Computed values

Li2CN2 in I4/mmm, P on N's site; r2SCAN with HSE06 band edges; unpaired-electron count n_unp at a net charge of +1 1; unpaired-electron count n_unp at a net charge of 0 0.00
calcium titanium silicate (CaTiSiO5) in C2/c, #15, Ti vacancy; r2SCAN with HSE06 band edges; unpaired-electron count n_unp at a net charge of +4 0.00; unpaired-electron count n_unp at a net charge of +3 1; unpaired-electron count n_unp at a net charge of +2 0.00; unpaired-electron count n_unp at a net charge of +1 1; unpaired-electron count n_unp at a net charge of 0 2; unpaired-electron count n_unp at a net charge of -1 1
zircon-type scandium vanadate, H interstitial; r2SCAN with HSE06 band edges (remark: further charges may be stable); unpaired-electron count n_unp at a net charge of +1 0.00; unpaired-electron count n_unp at a net charge of 0 1
silicon dioxide (SiO2) in C2221, #20, substitutional Al impurity at the Si site; r2SCAN with HSE06 band edges (remark: further charges may be stable); unpaired-electron count n_unp at a net charge of 0 1; unpaired-electron count n_unp at a net charge of -1 0.00
dibarium trisilicate (Ba2Si3O8) in P21/c, #14, substitutional vanadium impurity at the Si site, at (0.15, 0.18, 0.39) on a 4e lattice site; r2SCAN with HSE06 band edges; unpaired-electron count n_unp at a net charge of +1 0.00; unpaired-electron count n_unp at a net charge of 0 1; unpaired-electron count n_unp at a net charge of -1 2
α-NaFeO2-type SrHfN2, substitutional Mn impurity at the Hf site; r2SCAN with HSE06 band edges (remark: further charges may be stable); unpaired-electron count n_unp at a net charge of 0 3; unpaired-electron count n_unp at a net charge of -1 4
CdIn4As4S in R3m, #160, substitutional Co impurity at the In site, Wyckoff position 3a (0, 0, 0.2); r2SCAN+rVV10 with HSE06 band edges; unpaired-electron count n_unp at a net charge of 0 2; unpaired-electron count n_unp at a net charge of -1 3
lithium hexathiohypodiphosphate (Li4P2S6) in P-3m1, #164, substitutional O impurity at the S site, crystallographic site 6i, (x, y, z) = (0.11, 0.89, 0.74); r2SCAN with HSE06 band edges (remark: further charges may be stable); unpaired-electron count n_unp at a net charge of +1 1; unpaired-electron count n_unp at a net charge of 0 0.00
fresnoite (Ba2TiSi2O8), O interstitial; r2SCAN with HSE06 band edges; unpaired-electron count n_unp at a net charge of +2 2; unpaired-electron count n_unp at a net charge of 0 0.00; unpaired-electron count n_unp at a net charge of -2 0.00
Zn2Si2AsP3 in C2, #5, P vacancy, 2b site (0, 0.74, 0.5); r2SCAN with HSE06 band edges; unpaired-electron count n_unp at a net charge of +1 0.00; unpaired-electron count n_unp at a net charge of 0 1; unpaired-electron count n_unp at a net charge of -1 0.00
molybdenite (molybdenum(IV) sulfide) in P63/mmc, #194, substitutional Pt impurity at the Mo site; r2SCAN+rVV10 with HSE06 band edges; unpaired-electron count n_unp at a net charge of +1 1; unpaired-electron count n_unp at a net charge of -1 1; unpaired-electron count n_unp at a net charge of -2 0.00
Mg2Cd2TeSe3 in C2, #5, Mg vacancy; r2SCAN+rVV10 with HSE06 band edges (remark: further charges may be stable); unpaired-electron count n_unp at a net charge of +2 0.00; unpaired-electron count n_unp at a net charge of -1 1; unpaired-electron count n_unp at a net charge of -2 0.00
anhydrite II (calcium sulphate), substitutional C impurity at the O site, 8f lattice site located at 0, 0.2, 0.58; r2SCAN with HSE06 band edges; unpaired-electron count n_unp at a net charge of +2 0.00; unpaired-electron count n_unp at a net charge of +1 1; unpaired-electron count n_unp at a net charge of 0 0.00; unpaired-electron count n_unp at a net charge of -1 1; unpaired-electron count n_unp at a net charge of -2 0.00
Rb3Ac2BiS6 in C2/m, #12, substitutional F impurity at the S site, on the 8j site with fractional coordinates 0.23, 0.34, 0.71; r2SCAN+rVV10 with HSE06 band edges; unpaired-electron count n_unp at a net charge of +1 0.00; unpaired-electron count n_unp at a net charge of 0 1; unpaired-electron count n_unp at a net charge of -1 0.00
MgGeP2 in I-42d, Ge on P's site; r2SCAN with HSE06 band edges; unpaired-electron count n_unp at a net charge of +1 0.00; unpaired-electron count n_unp at a net charge of 0 1; unpaired-electron count n_unp at a net charge of -1 0.00
orthorhombic ZnGeN2 in Pna21, Ge vacancy; r2SCAN with HSE06 band edges (remark: further charges may be stable); unpaired-electron count n_unp at a net charge of +4 0.00; unpaired-electron count n_unp at a net charge of +3 1; unpaired-electron count n_unp at a net charge of +2 0.00; unpaired-electron count n_unp at a net charge of +1 1; unpaired-electron count n_unp at a net charge of 0 0.00; unpaired-electron count n_unp at a net charge of -2 2
pseudowollastonite (CaSiO3) in C2/c, interstitial Ca; r2SCAN with HSE06 band edges (remark: further charges may be stable); unpaired-electron count n_unp at a net charge of +2 0.00; unpaired-electron count n_unp at a net charge of +1 1
ordered Mg0.25Zn0.75O in Pmn21, #31, substitutional Li impurity at the Mg site; r2SCAN with HSE06 band edges (remark: further charges may be stable); unpaired-electron count n_unp at a net charge of 0 1; unpaired-electron count n_unp at a net charge of -1 0.00
sulvanite-type copper vanadium selenide, substitutional Mo impurity at the vanadium site; r2SCAN with HSE06 band edges (remark: further charges may be stable); unpaired-electron count n_unp at a net charge of +1 0.00; unpaired-electron count n_unp at a net charge of 0 1
Sr3SbBO3 in P63/mmc, #194, substitutional Be impurity at the B site; r2SCAN with HSE06 band edges (remark: further charges may be stable); unpaired-electron count n_unp at a net charge of 0 1; unpaired-electron count n_unp at a net charge of -1 0.00
B-tantalum(V) oxide in C2/c, #15, substitutional In impurity at the Ta site; r2SCAN with HSE06 band edges (remark: further charges may be stable); unpaired-electron count n_unp at a net charge of 0 0.00; unpaired-electron count n_unp at a net charge of -1 1; unpaired-electron count n_unp at a net charge of -2 0.00
diindium triselenide (In2Se3) in Imm2, #44, substitutional Zn impurity at the In site; r2SCAN+rVV10 with HSE06 band edges (remark: further charges may be stable); unpaired-electron count n_unp at a net charge of 0 1; unpaired-electron count n_unp at a net charge of -1 0.00
BaNb2O6 in Pbam, Mo on Nb's site; r2SCAN with HSE06 band edges; unpaired-electron count n_unp at a net charge of +1 0.00; unpaired-electron count n_unp at a net charge of 0 1; unpaired-electron count n_unp at a net charge of -1 2
SrCu2GeS4 in P3221, #154, Ge-on-Cu antisite; r2SCAN with HSE06 band edges; unpaired-electron count n_unp at a net charge of +1 0.00; unpaired-electron count n_unp at a net charge of -1 0.00; unpaired-electron count n_unp at a net charge of -2 1